Simulation summary

compound; case; theory; remark; result
the gas-phase ion-pair formation e⁻ + AlCl(OiPr) → AlCl⁻ + OiPr⁺ (rearranged) + e⁻; -; ωB97M-V//ωB97X-D3(BJ); not checked against measurements; thermochemical threshold at 0 K 8.21 eV
gaseous HCO⁻; singlet, anion of: formyl radical; ωB97X-D3(BJ); -; "C–O distance 1.232 Å; C–H distance 1.220 Å; hydrogen–carbon–oxygen angle 110 deg"
dried amorphous SiO2, with strained, exposed Si and 1.4 free OH per nm²; "C atom (in C5H7O2; bonded to O and 2 C; one of 2 alike) of reacted acetylacetone (enol) (split into C5H7O2 (on Si) and H (on O)), coverage 0.69 per nm²"; r2SCAN ΔSCF on r2SCAN+rVV10 geometries; "its lab check passed, but had no case like this; one small patch, and a learned potential made the glass; the surface is metastable, as it has a lower form; other products may be lower; less sure, as electrons probably drifted into a level that the hole pulls down"; E_B(C 1s) (adsorbate-free surface E_vac = 0, calibrated to one experimental line) 293.61 eV
a-InGaZnO₄; "O atom (bonded to 2 Ga and 1 Zn; 2.91 Å from the defect) at an O vacancy holding two H (charge +2; as one H on metal and a hydroxyl; the missing O was bonded to 3 In and 1 Ga; nearest metals In at 2.1 Å, In at 2.2 Å, Ga at 2.3 Å, In at 2.4 Å and Ga at 3.4 Å)"; DFT-r2SCAN; "not checked against measurements; a learned potential made the glass; without the cell's charged background, about 0.2 eV higher per unit of positive charge; with the core hole its sign may differ"; "ΔE_B(O 1s, initial state) with respect to the pristine-film O average 0.10 eV; defect-induced initial-state shift in the O 1s binding energy of the same atom -0.41 eV"